Calculated properties

TiSiC2 [P3m1], N substituting for C (site 6 of 6), 1 in 24; DFT (PBEsol); a: 3.173 Å; unit-cell edge length c: 15.85 Å; avg. dopant–NN distance (4 neighbors): 1.947 Å; relative change in volume per atom: -0.453 %
In2PAs [R3m]; hybrid DFT (HSE06); computed minimum direct energy gap: 0.820 eV
BN (boron nitride) [P6̄m2, hexagonal], neutral missing boron atom (v(B)) (site 2 of 2), 36-atom supercell; rev-vdW-DF2 (remark: doubtful: the moment doesn't fit the electron count, so bands are partly filled on this k-mesh); net μ_spin per cell: 0.761 μB; largest local magnetic moment (spin contribution): 0.157 μB
BaSrCuO₃(0 1 0) surface [Imm2, orthorhombic], 8.0 Å thick; DFT (PBE); computed minimum direct energy gap: 0.723 eV
Pt₂Ga₃, film with its surfaces parallel to the (0001) planes, film thickness ~10 Å; DFT (r2SCAN); electronic DOS in a window of about ±0.2 eV centered on the Fermi energy: 0.170 states/eV per atom
Na₃AsSe₄(1 0 0) surface [P4̄2₁c, tetragonal], 14.8 Å thick; DFT (PBE); VBM depth below vacuum: 5.53 eV
WPb₂(0001) surface [P6₂22, hexagonal], 12.7 Å thick; DFT (r2SCAN) (remark: doubtful: it includes the strain energy of another functional's geometry); surface energy per unit area: 0.50 J/m²
Ti₃CN₂ [C2/c, monoclinic]; MACE-MPA-0 (machine-learned potential); formation energy from the elements: -1.52 eV per atom
BiCuSeO(1 0 0) surface [P4/nmm, tetragonal], 3.9 Å thick; hybrid DFT (HSE06); computed minimum direct energy gap: 1.413 eV
2H-WS2 [P63/mmc], Cl substituting for S, under +2.4% of biaxial strain in the (0001) plane, 1 in 16; PBE+D3(BJ); computed widest band gap in the vicinity of the Fermi level: 0.506 eV; computed ε(lowest unoccupied) − ε(highest occupied): 0.000 eV; vs lab value: undoped WS2 (layer-type, P63/mmc): band gap 1.35 eV
HfSTe [P3m1], sheet, 1 layer; DFT (LDA); electron work function: 4.90 eV
AgAl, film with its surfaces parallel to the (112̄0) planes, thickness of about 9 Å, with substitution of the outermost Al by Sn; PBE+D3(BJ) (remark: doubtful); electronic DOS in a window of about ±0.2 eV centered on the Fermi energy: 0.406 states/eV per atom
A15 Nb₃Bi; DFT (r2SCAN); density: 10.56 g cm⁻³; average nearest-neighbor distance: 2.756 Å; a: 5.354 Å; average nearest-neighbor distance around Bi (CN = 12): 2.993 Å; vs lab value: a = 5.32 Å (A15)
MnFeSb [P-62m]; DFT (LDA) (remark: doubtful: it includes the strain energy of another functional's geometry); formation energy from the elements: 0.40 eV per atom
MgZnTe₂(112̄0) surface [R3m, rhombohedral], 4.4 Å thick; DFT (r2SCAN); VBM depth below vacuum: 5.94 eV
Zr2CO [P4/mmm], neutral O interstitial, 32-atom cell; vdW-DF2; electronic DOS in a window of about ±0.4 eV centered on the Fermi energy: 0.326 states/eV per atom